Simulation summary

- TiO2 (P6222), +4.5% shear strain between [1-100] and [11-20]: GFN1-xTB (tight binding) calculated electronic band gap 3.1 eV; vs measured: unstrained TiO2 (phase not stated): band gap = 3.05 eV (at T above 800 K)
- Mg6S4TeSe (P3), -2.4% biaxial strain in the (0001) plane: PBE0@PBE calculated electronic band gap 4.2 eV
- Pb8S3Se5 (C2/m): mBJ calculated electronic band gap 1.0 eV
- WMoS4, sheet, -1.5% uniaxial strain along a shortest lattice vector: DFT-PBEsol calculated electronic band gap 1.8 eV
- HfScB2 (Pmc21): DFT-PBE calculated electronic band gap 0.0 eV
- SrCaPBr (P4/mmm): DFT-HSE06 calculated electronic band gap 0.6 eV
- RuNi2Sn (Fm-3m): WC calculated electronic band gap 0.0 eV
- CaPbHf2O6 (Pmm2): HSE06@PBE calculated electronic band gap 4.7 eV
- zinc-blende GaP (F-43m): GW (G₀W₀@PBE) calculated electronic band gap 2.1 eV; vs measured: band gap = 2.24 eV (p-type)
- LiCaP (P-62m), +2% biaxial strain in the (0001) plane, other dimensions held: HSE06@PBE calculated electronic band gap 2.4 eV
- TaNbMoP3 (P-6): DFT-r2SCAN calculated electronic band gap 0.0 eV
- SrAuAs (P63/mmc), +3% biaxial strain in the (10-10) plane: HSE06+D4 (remark: doubtful: the step to a band edge, which was taken from another method's bands, may not hold here) calculated electronic band gap 0.0 eV
- Ti2N2O (Cmc21), +2% uniaxial strain along [100], other dimensions held: HSE03 calculated electronic band gap 2.9 eV
- Mo2NiCo (P3m1): DFT-r2SCAN calculated electronic band gap 0.0 eV
- ScAl3O6 (Pm), on the lattice of GaAl3O6: DFT-PBEsol calculated electronic band gap 3.3 eV
- Na4Cl3Br (I4/mmm), +1.5% biaxial strain in the (100) plane: DFT-PBE calculated electronic band gap 4.6 eV